Simulation summary

SrTiO3 in P63/mmc
functional: r2SCAN meta-GGA
enthalpy of formation: -3.41 eV atom⁻¹
measured: SrTiO3 (Pm-3m): formation enthalpy -400.9 kcal/mol (298 K)

Sc4PTe2Se in P2/m
functional: r2SCAN meta-GGA
absorption cross section per unit volume of a small sphere in water from 400 to 700 nm: 16 μm²/μm³
absorption cross section per unit volume of a small sphere in water from 700 to 1350 nm: 11 μm²/μm³

La4SiO8 in Pnma
functional: r²SCAN + SOC
energy separation of the spin-split valence bands: 0.00 meV
spin-splitting coefficient α_VB: 0.00 eV Å
conduction-band spin splitting Δ_c: 0.00 meV
spin-splitting parameter α of the conduction band: 0.00 eV Å

C18H10Cl2N2O2 in P-1
functional: r²SCAN+rVV10
energy above the convex hull: 276 meV/atom
crystal binding energy relative to isolated atoms: 5.42 eV atom⁻¹
density ρ: 1.72 g/cm³

BaMn3(CO3)4 in R32
functional: r²SCAN+U
net spin moment: 0.00 Bohr magnetons per atom

V3PdN in Cmcm
functional: r2SCAN meta-GGA
V 3d projected DOS at the Fermi level (states/eV per V atom): 0.88
Pd 4d projected DOS at the Fermi level (states/eV per Pd atom): 0.33
N 2p projected DOS at the Fermi level (states/eV per N atom): 0.040

MgIn2Ga4 in Cmmm
functional: r2SCAN meta-GGA
In 5s projected DOS at the Fermi level (states/eV per In atom): 0.098
In 5p projected DOS at the Fermi level (states/eV per In atom): 0.27
Ga 4s projected DOS at the Fermi level (states/eV per Ga atom): 0.11
Ga 4p projected DOS at the Fermi level (states/eV per Ga atom): 0.29

Cu5Al3 in Cmmm
functional: r2SCAN meta-GGA
average volume per atom: 12.5 Å3/atom